Calculated properties

r²SCAN run on ZrSi₂ (space group Cmcm, no. 63), Nb on the Zr site (NbZr), chemical potentials bounded by the elemental phases or spontaneous vacancy formation, competing compounds not considered (remark: not checked against measurements) finished: solution energy of Nb under Zr-rich conditions, relative to bulk Nb = 0.60 eV, solution energy of Nb under Si-rich conditions, relative to bulk Nb = -0.98 eV
r²SCAN run on CoSi2 (space group Fm-3m), La on Si's site, rich limits set by the pure elements or spontaneous vacancies, ignoring other compounds (remark: not checked against measurements) finished: solution energy of La under Co-rich conditions, relative to bulk La = 2.84 eV, solution energy of La under Si-rich conditions, relative to bulk La = 3.45 eV